Computed values

Q: What does r2SCAN give for Co at the coincidence interface of Ru(0001) with Si-terminated 3C-SiC(111) (most stable site, one solute atom per 0.76 nm², matched at 4:3 surface cells, rotated by 30°, SiC strained by 1.4% and 1.4%) (remark: an idealized interface, with no sites tried inside the SiC)?
A: The shortest Co-Si distance from the solute is 2.42 Å, the shortest Co-Ru distance from the solute is 2.55 Å, the Bader charge of the Co solute is 0.10 e, the Hirshfeld magnetic moment of the Co solute is 1.64 μB and the Voronoi volume of the Co solute is 14.0 Å³.